DFT results

| Compound | Symmetry | Method | Remark | Result |
|---|---|---|---|---|
| Li2HfMoO6 (lithium hafnium molybdenum oxide) | C2, monoclinic | GGA-PBE | doubtful | orientationally averaged effective hole mass (harmonic average) 2.153 mₑ |
| BaSr2Hf3O9 (barium strontium hafnium oxide) | P4/mmm, tetragonal | r²SCAN | - | electron effective mass 0.49 mₑ |
| Ti2V2Si3Hf | Pm | GGA-PBEsol | - | electronic density of states near the Fermi level (within about 0.2 eV) 0.808 states/eV per atom |
| MgGaInO4 (magnesium gallium indium oxide) | Imma, orthorhombic | MACE-MPA-0+D3(BJ) (machine-learned potential) | - | volume 11.7 Å^3/atom |